Calculated properties

ScSnGeSbSeS4 (P3m1) was studied in HSE06 (remark: doubtful: it includes the strain energy of another functional's geometry), where its E_mix (ref. ScSnGeSbSe5 and ScSnGeSbS5, both P3m1) equals 28.90 meV atom⁻¹.